Simulation summary

scandium indium nitride ScInN2 [P4/mmm, tetragonal], neutral Sc-site vacancy (VSc), 32-atom cell, from the pure elements
functional: GGA-PBE
formation energy: 8.47 eV

ZnGeAs2 [R3m], (11-20) surface, 6.0 Å film
functional: GGA-PBE
near-Fermi-level density of states (DOS, window half-width ≈ 0.2 eV): 0.391 states/eV per atom

iron titanium sulfide FeTi2S4 [C2/m, monoclinic], (001)-oriented surface, 5.0 Å film
functional: GGA-PBE
remark: doubtful
work function: 4.93 eV

K2HCl [R-3m, rhombohedral]
functional: PET-OMAD-S (machine-learned potential)
lowest zone-centre optic mode frequency (negative when imaginary): 90.30 cm^-1

zinc-blende mercuric selenide [F-43m, cubic]
functional: GGA-PBE
a-axis length: 6.271 Å
ρ: 7.530 g/cm³
average nearest-neighbour interatomic distance: 2.715 Å
minimum atomic pair distance r_min: 2.715 Å
measured: a = 6.09 Å (cubic), density 8.24 g/cm³ (zincblende)

Hf2CN [R-3m], (11-20) surface, 8.0 Å film
functional: GGA-PBEsol
work function: 3.32 eV

intermetallic IrCuAl4 [I422, tetragonal], Ag substituting for Cu (AgCu), 1 in 4
functional: GGA-PBE
near-Fermi-level density of states (DOS, window half-width ≈ 0.4 eV): 0.428 states/eV per atom

Ru2Al3 [I4/mmm], Cd substituting for Al (next to 9 Al and 5 Ru), 1 in 27
functional: optB88-vdW
remark: doubtful: it includes the strain energy of another functional's geometry
substitution energy E_sub: 2.53 eV

Mg3ZnSeS3 [Cm, monoclinic]
functional: GGA-PBE
volume: 23.2 Å³ per atom

MgCuAl2 [Cmcm], (001) surface, 3.6 Å film
functional: LDA
near-Fermi-level density of states (DOS, window half-width ≈ 0.2 eV): 0.819 states/eV per atom

NbN (niobium mononitride) [I4_1md, tetragonal], (110)-oriented surface, 17.5 Å film
functional: GGA-PBEsol
electron affinity (EA): 2.71 eV

rubidium silver iodide RbAg2I3 [Cmcm, orthorhombic]
functional: GGA-PBEsol
volume: 37.2 Å³ per atom

Na2Li2B2O5 [P1, triclinic]
functional: GGA-PBE
energy of mixing ΔE_mix (reference states: Na4B2O5 and Li4B2O5, both in space group C2/c): 11.53 meV/atom

MnP-type nickel monosilicide, (001)-oriented surface, 11.1 Å film
functional: GGA-PBE
work function: 4.34 eV
measured: NiSi (Pnma): work function 4.82 eV

HfZrGe2S2 [P4mm, tetragonal], neutral Zr-site vacancy (VZr), 24-atom cell
functional: GGA-PBE
average displacement of first-nearest-neighbor atoms away from the defect site: 0.004 Å
maximum host-atom displacement: 0.108 Å

NbW [Cmmm]
functional: LDA
near-Fermi-level density of states (DOS, window half-width ≈ 0.2 eV): 0.643 states/eV per atom
⟨vF⟩: 7.336 10⁵ m/s